DFT results

Within optB88-vdW, La4Ni3Pb4 (R3) is found to have an electronic DOS in a window of about ±0.4 eV centered on the Fermi energy of 0.785 states/eV per atom.
Within r2SCAN+SOC, a Te substitutional on Se (Te_{Se}) (next to 3 Cu and 1 Ti) in TiCu6GeSe8 (I-4m2) (1-in-16 replacement) is found to have an electronic DOS in a window of about ±0.4 eV centered on the Fermi energy of 0.534 states/eV per atom.
Within PBEsol, Sb substituting for Co in PtCoO2 (R-3m) (1 in 7) is found to have an electronic DOS in a window of about ±0.4 eV centered on the Fermi energy of 0.451 states/eV per atom.
Within N12, the neutral Ni vacancy (V_{Ni}) (site 1 of 4) in TaFe2Ni9 (P4/mmm) (48-site supercell) is found to have an electronic DOS in a window of about ±0.4 eV centered on the Fermi energy of 0.896 states/eV per atom, a spin polarization near the Fermi level of -50.01 %, a total spin moment ms of the cell of 36.2 μ_B and a maximum spin magnetic moment on a single atom of 2.879 μ_B.
Within vdW-DF-cx, P substituting for S in a sheet of Cu2VS4 (1 in 16) is found to have an electronic DOS in a window of about ±0.4 eV centered on the Fermi energy of 0.367 states/eV per atom.
The neutral Ta vacancy (V_{Ta}) in TaCo2Ni (P4/mmm) (32-site supercell) was studied in r²SCAN, where its electronic DOS in a window of about ±0.4 eV centered on the Fermi energy equals 0.533 states/eV per atom, its spin polarization near the Fermi level equals -77.61 %, its total spin moment ms of the cell equals 11.43 μ_B and its maximum spin magnetic moment on a single atom equals 1.173 μ_B.
A B substitutional on C (B_{C}) in TiTa2C2 (C2/c) (1-in-12 replacement) was studied in HSE03, where its electronic DOS in a window of about ±0.4 eV centered on the Fermi energy equals 0.408 states/eV per atom.
Within HSE06, a neutral Ag vacancy (site 5 of 7) in PtPdAg14 (Amm2) (32-atom cell) is found to have an electronic DOS in a window of about ±0.4 eV centered on the Fermi energy of 0.255 states/eV per atom.
Within PBEsol, SrCaPdNiAs4 (P1) is found to have an electronic DOS in a window of about ±0.4 eV centered on the Fermi energy of 0.372 states/eV per atom and a mixing enthalpy with respect to Amm2 Sr2PdNiAs4 and Amm2 Ca2PdNiAs4 of 3.192 meV atom⁻¹.
Within r2SCAN+SOC, the neutral Au vacancy (V_{Au}) in Ti3AuC (Cmcm) (30-site supercell) is found to have an electronic DOS in a window of about ±0.4 eV centered on the Fermi energy of 0.720 states/eV per atom.
Within r²SCAN, Ag2Sn2Si3GeTe8 (C2/m) is found to have an electronic DOS in a window of about ±0.4 eV centered on the Fermi energy of 0.319 states/eV per atom and a mixing enthalpy with respect to P2/m AgSnGe2Te4 and P2/m AgSnSi2Te4 of 1.618 meV atom⁻¹.
Cu3AsS4 (P-43m) was studied in PBEsol, where its electronic DOS in a window of about ±0.4 eV centered on the Fermi energy equals 0.386 states/eV per atom.
Within PBEsol, LiLaRhSi2 (F222) (remark: doubtful: it relaxed to a cell whose proportions differ from the given one's by over 8%) is found to have an electronic DOS in a window of about ±0.4 eV centered on the Fermi energy of 0.594 states/eV per atom, a G_VRH of 53.13 GPa, a VRH Young's modulus of 137.1 GPa, a Poisson's ratio (Voigt–Reuss–Hill average) of 0.290, a polycrystalline longitudinal sound velocity of 5.549 km/s and an isotropic aggregate VS of 3.018 km/s.
Within r2SCAN+rVV10, Ti2FeIr2PdAl2 (P-4m2) is found to have an electronic DOS in a window of about ±0.4 eV centered on the Fermi energy of 0.440 states/eV per atom, a spin polarization near the Fermi level of 23.35 % and a maximum spin magnetic moment on a single atom of 1.625 μ_B.
Zr2NiAsP (P6_3/mmc) was studied in PBEsol, where its electronic DOS in a window of about ±0.4 eV centered on the Fermi energy equals 0.263 states/eV per atom.
Within AM05, La3In5 (Cmcm) is found to have an electronic DOS in a window of about ±0.4 eV centered on the Fermi energy of 0.787 states/eV per atom.